DFT results

crystal	symmetry	system	theory	energy difference ΔE with respect to the unstrained lattice [meV per atom]	half-trace of the in-plane stress tensor (compression negative) [GPa]
Sn3Ge7Si2	Cm	under biaxial strain of -1% in the (010) plane	GFN1-xTB (tight binding)	1.760	-0.985